Calculated properties

[hybrid DFT (HSE06)] monoclinic HfO2 [P21/c], Se on O's site, charge +1, spin 1/2, on the O site with 3 Hf at a mean 2.08 Å, about C1 symmetry, nucleus: O with 3 Hf at 2.08 to 2.19 Å, 2.55 Å from the atom with the most spin (remark: this charge is never the stable one): ¹⁷O HFC principal value Aii (lowest in magnitude) = -5.03 MHz, principal component of A(¹⁷O) with the second-largest magnitude = -5.24 MHz, largest-magnitude principal value of the ¹⁷O hyperfine tensor = -29.0 MHz, core-polarization contribution to the ¹⁷O isotropic hyperfine coupling constant = 6.49 MHz
[hybrid DFT (HSE06)] monoclinic ZrO2, C–Sr complex (C_O–Sr_Zr), charge +1, spin 1/2, on the O site with 3 Zr at a mean 2.09 Å, about C1 symmetry, nucleus: O with 4 Zr at 2.09 to 2.35 Å, 2.58 Å from the atom with the most spin (remark: this charge is never the stable one): ¹⁷O HFC principal value Aii (lowest in magnitude) = -0.65 MHz, principal component of A(¹⁷O) with the second-largest magnitude = -0.77 MHz, largest-magnitude principal value of the ¹⁷O hyperfine tensor = -7.87 MHz, core-polarization contribution to the ¹⁷O isotropic hyperfine coupling constant = 1.50 MHz
[hybrid DFT (HSE06)] rutile GeO2, Al–N complex (Al_Ge–N_O), charge +1, spin 1/2, about C1 symmetry, nucleus: O with 1 N at 1.42 Å, 1 Al at 1.97 Å and 1 Ge at 2.03 Å, 1.42 Å from the atom with the most spin (remark: this charge is never the stable one): ¹⁷O HFC principal value Aii (lowest in magnitude) = 3.18 MHz, principal component of A(¹⁷O) with the second-largest magnitude = 7.79 MHz, largest-magnitude principal value of the ¹⁷O hyperfine tensor = -38.6 MHz, core-polarization contribution to the ¹⁷O isotropic hyperfine coupling constant = 8.50 MHz
[hybrid DFT (HSE06)] rutile (TiO2), substitutional Ru on the Ti site, charge -1, spin 1/2, about D2h symmetry, nucleus: O with 2 Ti at 1.86 to 1.94 Å and 1 Ru at 2.05 Å, 2.05 Å from the atom with the most spin, mean of 4 alike: ¹⁷O HFC principal value Aii (lowest in magnitude) = 1.50 MHz, principal component of A(¹⁷O) with the second-largest magnitude = 3.26 MHz, largest-magnitude principal value of the ¹⁷O hyperfine tensor = -5.48 MHz, core-polarization contribution to the ¹⁷O isotropic hyperfine coupling constant = 1.19 MHz